Simulation summary

Crystal, Symmetry, Functional, Remark, "Mixing enthalpy (reference states: Si and Ge, both in space group C2/m) [meV per atom]"
monoclinic ordered Si0.25Ge0.75, Cm, MACE-MPA-0 (machine-learned potential), -, 2.424
monoclinic ordered Si0.625Ge0.375, Cm, r²SCAN, doubtful, 6.607